{"compound": "C12H21ClN2O", "space_group": "P-1", "method": "r2SCAN+rVV10", "NN H–O separation [Å]": 0.98, "NN H–N separation [Å]": 1.04, "NN C–H separation [Å]": 1.08, "distance between nearest carbon atoms [Å]": 1.39, "NN C–N separation [Å]": 1.43, "NN H–Cl separation [Å]": 2.04}
{"compound": "WLi2Cl6", "space_group": "R-3", "method": "r2SCAN+U+rVV10", "NN W–Cl separation [Å]": 2.40, "NN Li–Cl separation [Å]": 2.53}
{"compound": "K3GdCl6", "space_group": "P21/c", "method": "r2SCAN+rVV10", "NN Gd–Cl separation [Å]": 2.66, "NN K–Cl separation [Å]": 3.02}
{"compound": "TaY2Ca3N6", "space_group": "C2/m", "method": "r2SCAN meta-GGA", "NN Ta–N separation [Å]": 2.15, "NN Y–N separation [Å]": 2.38, "NN Ca–N separation [Å]": 2.44}
{"compound": "C5H5N9O6", "space_group": "P-1", "method": "r2SCAN+rVV10", "NN H–N separation [Å]": 1.02, "NN C–H separation [Å]": 1.08, "NN O–N separation [Å]": 1.22, "NN C–N separation [Å]": 1.32, "distance between nearest nitrogen atoms [Å]": 1.32, "distance between nearest carbon atoms [Å]": 1.39}
{"compound": "Pd4FeTi", "space_group": "Cmmm", "method": "r2SCAN meta-GGA", "NN Ti–Pd separation [Å]": 2.65, "NN Fe–Pd separation [Å]": 2.66}
{"compound": "(TeCl3)(AsF6)", "space_group": "P21/c", "method": "r2SCAN+rVV10", "NN As–F separation [Å]": 1.71, "NN Te–Cl separation [Å]": 2.28}
{"compound": "AgH3C5O3S", "space_group": "P-1", "method": "r2SCAN meta-GGA", "NN H–C separation [Å]": 1.08, "distance between nearest carbon atoms [Å]": 1.37, "NN O–S separation [Å]": 1.46, "NN Ag–O separation [Å]": 2.32}
{"compound": "AgPt5", "space_group": "Cmmm", "method": "r2SCAN meta-GGA", "distance between nearest platinum atoms [Å]": 2.76, "NN Pt–Ag separation [Å]": 2.79}
{"compound": "C15H16N2O4S", "space_group": "P-1", "method": "r2SCAN+rVV10", "NN H–N separation [Å]": 1.03, "NN C–H separation [Å]": 1.08, "NN C–O separation [Å]": 1.21, "NN C–N separation [Å]": 1.34, "distance between nearest carbon atoms [Å]": 1.39, "NN C–S separation [Å]": 1.68}
{"compound": "TaAlO4", "space_group": "I41/a", "method": "r2SCAN meta-GGA", "NN Al–O separation [Å]": 1.78, "NN Ta–O separation [Å]": 2.00}
{"compound": "PuHgCs2Cl6", "space_group": "Pmmn", "method": "r2SCAN+rVV10", "NN Pu–Cl separation [Å]": 2.59, "NN Hg–Cl separation [Å]": 3.28, "NN Cs–Cl separation [Å]": 3.51}
{"compound": "Eu2O3", "space_group": "C2/m", "method": "r2SCAN meta-GGA", "NN Eu–O separation [Å]": 2.23}
{"compound": "C16H8Cl2N6NiO4", "space_group": "P-1", "method": "r2SCAN+rVV10", "NN N–H separation [Å]": 1.02, "NN C–H separation [Å]": 1.07, "NN C–O separation [Å]": 1.21, "NN C–N separation [Å]": 1.33, "distance between nearest carbon atoms [Å]": 1.39, "NN Ni–N separation [Å]": 2.04}
{"compound": "Fe4P3O12", "space_group": "C2/c", "method": "r2SCAN+U", "NN P–O separation [Å]": 1.50, "NN Fe–O separation [Å]": 1.95}
{"compound": "MnBaO2At", "space_group": "Cmcm", "method": "r2SCAN+U+rVV10", "NN Mn–O separation [Å]": 1.90, "NN Ba–O separation [Å]": 2.70, "NN Mn–At separation [Å]": 3.42}
{"compound": "Al3MnZr3Ge2", "space_group": "P-62m", "method": "r2SCAN meta-GGA", "NN Mn–Al separation [Å]": 2.53, "NN Al–Ge separation [Å]": 2.63, "NN Zr–Mn separation [Å]": 2.68}
{"compound": "Rh2RuLa4", "space_group": "C2/m", "method": "r2SCAN meta-GGA", "NN La–Ru separation [Å]": 2.83, "NN La–Rh separation [Å]": 2.87}
{"compound": "ordered Hf1.5Zr0.5Ag", "space_group": "P4mm", "method": "r2SCAN meta-GGA", "NN Hf–Ag separation [Å]": 2.98, "NN Zr–Ag separation [Å]": 3.05}
{"compound": "Ba3SeS2", "space_group": "C2/c", "method": "r2SCAN+rVV10", "NN Ba–S separation [Å]": 3.17, "NN Ba–Se separation [Å]": 3.25}
{"compound": "Ca3CuZn2", "space_group": "Pnma", "method": "r2SCAN meta-GGA", "NN Cu–Zn separation [Å]": 2.52, "NN Ca–Cu separation [Å]": 3.00}
{"compound": "Fe4P6ON12", "space_group": "I-43m", "method": "r2SCAN meta-GGA", "NN P–N separation [Å]": 1.63, "NN Fe–O separation [Å]": 2.03}
{"compound": "Li4HI5", "space_group": "Cm", "method": "r2SCAN+rVV10", "NN H–I separation [Å]": 1.63, "NN Li–I separation [Å]": 2.72}
{"compound": "SnSbS2Cl", "space_group": "P21/m", "method": "r2SCAN+rVV10", "NN Sb–S separation [Å]": 2.37, "NN Sn–Cl separation [Å]": 2.58}
{"compound": "Rb3Cu2Cl7", "space_group": "Ccce", "method": "r2SCAN+U+rVV10", "NN Cu–Cl separation [Å]": 2.25, "NN Rb–Cl separation [Å]": 3.25}
{"compound": "LaAgO3", "space_group": "R-3c", "method": "r2SCAN meta-GGA", "NN Ag–O separation [Å]": 2.11, "NN La–O separation [Å]": 2.38}
{"compound": "Mn3Sc2Si4", "space_group": "P21/c", "method": "r2SCAN meta-GGA", "NN Mn–Si separation [Å]": 2.41, "NN Sc–Si separation [Å]": 2.68}
{"compound": "Zn2Pd4La3", "space_group": "C2/m", "method": "r2SCAN meta-GGA", "NN Pd–Zn separation [Å]": 2.54, "NN La–Pd separation [Å]": 3.03}
{"compound": "CrSbO2F6", "space_group": "P-1", "method": "r2SCAN+U+rVV10", "NN Cr–O separation [Å]": 1.68, "NN Cr–F separation [Å]": 1.70, "NN Sb–F separation [Å]": 1.86}
{"compound": "Ga2InY5", "space_group": "I4/mcm", "method": "r2SCAN meta-GGA", "distance between nearest gallium atoms [Å]": 2.71, "NN Y–Ga separation [Å]": 3.07, "NN Y–In separation [Å]": 3.28}
{"compound": "Cs3Hg2Cl7", "space_group": "I4/mmm", "method": "r2SCAN+rVV10", "NN Hg–Cl separation [Å]": 2.60, "NN Cs–Cl separation [Å]": 3.43}
{"compound": "C14H9Cl2N3O3S", "space_group": "P-1", "method": "r2SCAN+rVV10", "NN H–N separation [Å]": 1.01, "NN C–H separation [Å]": 1.08, "NN C–O separation [Å]": 1.23, "NN O–N separation [Å]": 1.23, "NN C–N separation [Å]": 1.34, "distance between nearest carbon atoms [Å]": 1.38}